Calculations on calcium ferrite-type CaAl2O4 (at 4 GPa) with PBEsol yield a theoretical E_gap of 4.8 eV.
With HSE06, we obtain for HfZr2Pt4Bi4 (Aem2) a theoretical E_gap of 0.8 eV.
Calculations on the Ru-Rh-Ni-Al compound Ru2RhNiAl4 (No. 99) with r2SCAN yield a mass density of 7.585 g/cm3, a mean nearest-neighbour distance of 2.534 Å, an a of 2.977 Å, a c-axis lattice parameter of 11.65 Å and a mean distance d_avg of the 14 nearest atoms from the Rh site of 2.746 Å.
Calculations on Al3B5N6As2 (No. 25) with MS-B86bl yield a DOS within ~0.4 eV of EF of 0.213 states/eV per atom.